interstitial B at the coincidence interface of C54 TiSi2(001) with two sheets of graphene, most stable interstitial site, one solute atom per 0.59 nm², matched at 1:4 surface cells, rotated by 0.1°, graphene strained by -2.8% and -3.4%, with a the shortest axis and c the longest | r2SCAN+rVV10 (remark: not checked against measurements; an idealized interface, with no sites tried inside the graphene) | segregation energy from an interstitial site in bulk TiSi2 (negative if bound) -0.22 eV